crystal, space group, system, theory, remark, average electron effective mass [mₑ]
BaSrZr₂O₆, No. 123, uniaxial strain ε = +0.8% along [001], DFT (r2SCAN), -, 0.52
ScLuTa₂O₈, No. 3, -, DFT (PBE), doubtful, 1.96